Calculated properties

With HSE06 on r2SCAN geometries, we obtain for an In atom (bonded to 4 O and 1 H; to 5 O without the defect; 1.95 Å from the defect) at an O vacancy holding one H (charge +1; as H on metal; the missing O was bonded to 2 In and 1 Zn; nearest metals Zn at 1.9 Å, In at 2.1 Å, In at 2.3 Å, Ga at 3.2 Å and Ga at 3.3 Å) in a-InGaZnO$_{4}$ (cooling rate 270 K/ps) (remark: such values missed their lab check, which had only other elements; a learned potential made the glass) a ¹¹⁵In quadrupolar coupling constant C_Q of -179 MHz.